First-principles data

Formula & Case & Functional & Remark & net Bader charge of the selenium atom under attack [e] & Bader effective charge of the departing Se atom [e] & Atoms-in-molecules (AIM) net charge of the molecule's fluorine [e] & QTAIM charge of the transferred H atom [e] \\
\hline
amorphous As2Se3 & reaction Se-Se + HF → Se-F + H-Se of one molecule with one Se-Se bond, at one 2.33 Å bond picked as typical, with the attacked Se bonded to 1 Se and 1 As, and the leaving Se to 1 Se and 1 As at an angle of 103° to the bond, in the product & r2SCAN+rVV10 & a learned potential made the glass & 0.26 & -0.10 & -0.66 & -0.02 \\